Simulation summary

- BaS₃Sn (space group No. 62): derived from HSE06 and from an estimate of the branch point (r²SCAN+rVV10) shifted branch-point energy relative to the conduction band minimum -0.275 eV
- Ge₃SeTe₂ (space group No. 156): derived from HSE06 and from an estimate of the branch point (r²SCAN+rVV10) shifted branch-point energy relative to the conduction band minimum -1.007 eV